DFT results

PBEsol on rescaled r²SCAN geometries gives a C interstitial defect in MoN (molybdenum mononitride) (space group Pnma) (another low-energy site, C takes the site of one N and kicks it out, C with 6 Mo neighbors and 0.07 Å from the nearest ideal N site, host N off-lattice) (remark: not checked against measurements) a relative energy (above r2SCAN's most stable site, which has C next to 6 Mo, host N displaced off the lattice sites; without zero-point energy) of 0.02 eV.